DFT results

compound; system; theory; remark; potential energy with respect to the substrate at rest and the projectile at infinite separation [eV]
mixed H/F-terminated Si(111) obtained by exchanging 5.2 H per nm² for F on the fully H-capped top Si atoms; one impact of a neutral 50 eV Ar atom, normal incidence at 0 K, aimed 0.1 Å off the highest Si, the path missing an H 1.5 Å above the top by 0.10 Å and a top-level Si by 0.10 Å, when the force on the projectile is largest; PBEsol on r2SCAN geometries; "not checked against measurements; one trajectory, not a mean"; 11.81